compound; case; functional; remark; relative enthalpy ΔH at 298 K (isolated reactants taken as zero) [kJ mol⁻¹]
product complex for the gas-phase protonolysis reaction Ir(NH2)F5 + NH3 → Ir(NH2)2F4 + HF; quartet state; PW6B95-D3(BJ)//ωB97X-D3(BJ); "not checked against measurements; strong spin-orbit coupling is left out"; -114.0
reactant adduct in the vapor-phase protolysis step TaH2F3 + H2 → TaH3F2 + HF; spin singlet; PBE0-D3(BJ)//ωB97X-D3(BJ); not checked against measurements; -29.8
an intermediate of the gas-phase oxidative addition Ni(CO)3 + HBr → NiHBr(CO)3; singlet, with both the old and the new bonds; PBE0-D3(BJ)//ωB97X-D3(BJ); not checked against measurements; -12.7
product complex (PC) for the ligand exchange SiBr2(CH3)2(g) + Al(CH3)3(g) → SiBr(CH3)3(g) + Al(CH3)2Br(g); spin singlet; r2SCAN-D4//ωB97X-D3(BJ); not checked against measurements; -126.5
encounter complex for gas-phase conversion of TiHI3 and BH3 into TiH2I2 and BH2I by ligand exchange; spin singlet; r2SCAN-D4//ωB97X-D3(BJ); not checked against measurements; -216.0
intermediate of the gas-phase reaction Ru(cyclo[CHCHCHCHN])(EtCp) + Si(OH)3(Si(OH)3) → Ru(cyclo[CHCHCHCHN])(Si(OH)3) + Si(OH)3(cyclo[C(CH2CH3)CHCHCHCH]); "singlet, whose only reacting bonds are the old Ru-C and the new Ru-Si; second reactant: a molecular model of an oxygen vacancy, which is an Si-Si bond; surface modeled: silica"; PBE0-D3(BJ)//ωB97X-D3(BJ); not checked against measurements; -12.2
product complex of the gas-phase protolysis Sc(Me-amd)3 + HI → Sc(Me-amd)2I + HMe-amd; "singlet; HMe-amd: N,N'-dimethylacetamidine, Me-amd: N,N'-dimethylacetamidinate"; ωB97M-V//ωB97X-D3(BJ); not checked against measurements; -153.0
reactant adduct in the vapor-phase protolysis step Ta(CH3)3Cl2 + CH3OH → Ta(CH3O)(CH3)2Cl2 + CH4; spin singlet; r2SCAN-D4//ωB97X-D3(BJ); not checked against measurements; -29.6
product complex (PC) for the ligand exchange MoH(O)2F(g) + SiH4(g) → MoH2(O)2(g) + SiH3F(g); spin singlet; PW6B95-D3(BJ)//ωB97X-D3(BJ); not checked against measurements; -0.7
intermediate of the gas-phase ligand exchange Rh(hfac)(CO)2 + AlH(CH3)2 → RhH(CO)2 + Al(hfac)(CH3)2; "singlet, with both the old and the new bonds; hfac: hexafluoroacetylacetonate"; ωB97M-V//ωB97X-D3(BJ); not checked against measurements; -135.9
reactant complex of the gas-phase ligand exchange Zr(N(CH3)2)4 + Zn(C2H5)2 → Zr(N(CH3)2)3(C2H5) + Zn(N(CH3)2)(C2H5); spin singlet; ωB97M-V//ωB97X-D3(BJ); not checked against measurements; -43.3
an intermediate of the gas-phase protolysis Pt(CH3)3Cp + HI → Pt(CH3)2CpI + CH4; singlet, whose only reacting bonds are the old Pt-C and the new H-C; PW6B95-D3(BJ)//ωB97X-D3(BJ); not checked against measurements; 81.2
entrance complex for the Si(OCH2)(OCH3)3 + HBr abstraction channel of the gas-phase Br + Si(OCH3)4 reaction; spin multiplicity 2; ωB97M-V//ωB97X-D3(BJ); not checked against measurements; -10.8
reactant complex of the gas-phase abstraction Ru(C2H5)Cp(CO)2 + F → Ru(C2H4)Cp(CO)2 + HF; spin multiplicity 2; r2SCAN-D4//ωB97X-D3(BJ); not checked against measurements; -191.0
the reactant complex of the gas-phase protolysis Nb(OH)Cl4 + H2O → Nb(OH)2Cl3 + HCl; singlet; PBE0-D3(BJ)//ωB97X-D3(BJ); not checked against measurements; -63.0
product complex of the gas-phase abstraction Cu(P(CH3)3)Cp + O → Cu(P(CH2)(CH3)2)Cp + OH; spin triplet; PW6B95-D3(BJ)//ωB97X-D3(BJ); not checked against measurements; -172.3
an intermediate of the gas-phase oxidative addition Ru(Me-amd)2(CO) + CH4 → RuH(Me-amd)2(CH3)(CO); "singlet, with both the old and the new bonds; Me-amd: N,N'-dimethylacetamidinate"; r2SCAN-D4//ωB97X-D3(BJ); not checked against measurements; -7.2
reactant adduct in the vapor-phase protolysis step MoClF3 + HF → MoF4 + HCl; spin triplet; r2SCAN-D4//ωB97X-D3(BJ); not checked against measurements; -39.2
reactant adduct in the vapor-phase protolysis step MoCl2F2 + HF → MoClF3 + HCl; spin triplet; ωB97M-V//ωB97X-D3(BJ); not checked against measurements; -39.4
intermediate of the gas-phase ligand exchange Ta(CH3O)5 + SiH3N(CH3)2 → Ta(N(CH3)2)(CH3O)4 + SiH3OCH3; 2S+1 = 1, both reactant-side and product-side bonds present; PBE0-D3(BJ)//ωB97X-D3(BJ); not checked against measurements; -61.5
product complex of the gas-phase protolysis Rh(acac)(cod) + (CH3)3CNH2 → Rh((CH3)3CNH)(cod) + Hacac; "singlet; Hacac: acetylacetone (enol), acac: acetylacetonate, cod: 1,5-cyclooctadiene"; PBE0-D3(BJ)//ωB97X-D3(BJ); not checked against measurements; 100.9
encounter complex for gas-phase conversion of AlH(CH3)2 and SiCl(CH3)3 into AlH(CH3)Cl and Si(CH3)4 by ligand exchange; spin singlet; ωB97M-V//ωB97X-D3(BJ); not checked against measurements; -41.6
reactant complex of the gas-phase protolysis MoH2Cp2 + CH3CH2OH → MoH(CH3CH2O)Cp2 + H2; spin singlet; PW6B95-D3(BJ)//ωB97X-D3(BJ); not checked against measurements; -28.8
reactant adduct in the vapor-phase protolysis step Ti(NH2)2Br2 + NH3 → Ti(NH2)3Br + HBr; spin singlet; PW6B95-D3(BJ)//ωB97X-D3(BJ); not checked against measurements; -58.9
reactant complex of the gas-phase ligand exchange MoO2(acac)2 + AlCl3 → MoO2(acac)Cl + Al(acac)Cl2; "singlet; acac: acetylacetonate"; PW6B95-D3(BJ)//ωB97X-D3(BJ) (ωB97X-V for some structures); not checked against measurements; -181.0
product complex (PC) for the ligand exchange ScBr3(g) + TiCl4(g) → ScBr2Cl(g) + TiBrCl3(g); spin singlet; ωB97M-V//ωB97X-D3(BJ); not checked against measurements; -75.2
product complex (PC) for the ligand exchange HfCl4(g) + Ga(CH3)3(g) → Hf(CH3)Cl3(g) + Ga(CH3)2Cl(g); spin singlet; PW6B95-D3(BJ)//ωB97X-D3(BJ); not checked against measurements; -48.8
reactant complex of the gas-phase abstraction Rh(EtCp)(CO)2 + F → Rh(cyclo[C(CH2CH2)CHCHCHCH])(CO)2 + HF; spin multiplicity 2; PBE0-D3(BJ)//ωB97X-D3(BJ); not checked against measurements; -180.9
intermediate of the gas-phase ligand exchange Hf(N(CH3)2)3Cp + BH3 → HfH(N(CH3)2)2Cp + BH2N(CH3)2; 2S+1 = 1, both reactant-side and product-side bonds present; ωB97M-V//ωB97X-D3(BJ); not checked against measurements; -193.3
product complex of the gas-phase silylation NbCp(CO)4 + SiH4 → Nb(SiH3)(CO)4 + CpH; spin singlet; PBE0-D3(BJ)//ωB97X-D3(BJ); not checked against measurements; 96.1
the reactant complex of the gas-phase ligand exchange Sc(Me-amd)Cp2 + AlCl3 → Sc(Me-amd)CpCl + AlCpCl2; "singlet; Me-amd: N,N'-dimethylacetamidinate"; r2SCAN-D4//ωB97X-D3(BJ); not checked against measurements; -172.9
intermediate of the gas-phase ligand exchange Ti(N(CH3)2)2Cl2 + BH3 → TiH(N(CH3)2)Cl2 + BH2N(CH3)2; 2S+1 = 1, both reactant-side and product-side bonds present; PBE0-D3(BJ)//ωB97X-D3(BJ); not checked against measurements; -177.0